First-principles data

With DFT-r2SCAN, we obtain for Mg diffusion along the Σ3 (112)[1-10] symmetric tilt grain boundary in fcc Cu (remark: this method missed its lab check) an activation energy including any defect formation (along [1-10]) of 1.14 eV, an activation energy including any defect formation (along [11-1]) of 1.64 eV, an activation energy in the easiest direction minus the bulk's of -0.65 eV and an activation energy in the easiest direction minus the bulk's, plus the segregation energy of -0.98 eV.
Calculations on a Ga atom (bonded to 4 O; 3.48 Å from the defect) at interstitial H (charge -1; as H on metal; nearest metals Zn at 1.7 Å, Zn at 1.8 Å, Zn at 1.9 Å, Ga at 3.5 Å and In at 3.5 Å) in amorphous In-Ga-Zn oxide (In:Ga:Zn = 2:1:3) with LAK on r2SCAN geometries (remark: such values missed their lab check; a learned potential made the glass; usually not the lowest form at this charge; includes a lasting rearrangement of the glass) yield a quadrupole coupling C_Q of ⁷¹Ga of 15.5 MHz.